Simulation summary

formula	case	theory	remark	barrier height ΔE‡ above the adsorbed pre-reaction complex [eV]	transition state energy ETS referenced to the free reactants [eV]	reverse barrier from the adsorbed products [eV]
α-cristobalite SiO2(101) surface with a coverage of 4.9 Cl/nm²	etch step (*O)3SiCl + HCl(g) + H2O(g) → (*O)2SiCl2 + *OH + H2O(g) (HCl breaking the Si-O back bond, with H2O as the proton's relay), 1.63 nm² cell	HSE06-D3(BJ)//r²SCAN+rVV10 with a ωB97M-V cluster correction	r2SCAN+rVV10 missed its lab check on barriers	1.58	0.99	0.09